compound, space group, system, theory, remark, result, experiment
orthorhombic SnSiO₄, "C222₁, orthorhombic", "Ga-on-Sn substitution, 1 in 4", DFT-PBEsol, -, total spin magnetic moment of the cell 1 μB; maximum atom-resolved spin moment 0.118 μB, -
hexagonal LuCsS₂, "P6₃/mmc, hexagonal", "neutral Lu vacancy defect, 32-atom cell", PBE+D3(BJ), doubtful, total spin magnetic moment of the cell 2.998 μB; maximum atom-resolved spin moment 0.500 μB, -
corundum V₂O₃, "R-3c, rhombohedral", "(0001)-oriented surface, 4.7 Å film", optB88-vdW, -, net magnetic moment μ 0.80 Bohr magnetons per atom, -
tetragonal In₄Ba, "I4/mmm, tetragonal", "(100)-oriented surface, 4.9 Å film", DFT-r2SCAN, doubtful: it includes the strain energy of another functional's geometry, surface energy γ 0.58 J/m², -
2H beta-GaSe, -, "sheet, 1 layer", HSE06+D3(BJ), -, ionization energy 6.34 eV, GaSe (phase not stated): ionisation energy = 5.4 eV
tetragonal Lu₂Si₄TaNbO₁₆, "P-4m2, tetragonal", -, PW91, -, harmonic mean of the directional hole effective masses 4.164 m_e, -
rhombohedral CoPdOSe, "R3m, rhombohedral", "(11-20)-oriented surface, 7.9 Å film", DFT (LDA), -, work function Φ 5.14 eV, -
orthorhombic Ga₄PAs₂Sb, "Pmm2, orthorhombic", -, MACE-MPA-0 (machine-learned potential), -, bulk modulus B0 61 GPa, -